HSE06 gives a (010) thin film of Pd₆YZn₅ (~12 Å slab cut parallel to {110} of the tetragonal parent structure, with Li occupying the outermost Pd sites) a calculated band gap of 0.00 eV.
HSE06 predicts that a (100) film of Ta4Cr (about 7 Å thick ({210} on the underlying cubic axes), with V for the outermost Ta) (remark: doubtful) has a largest spin moment on one atom of 2.866 μB.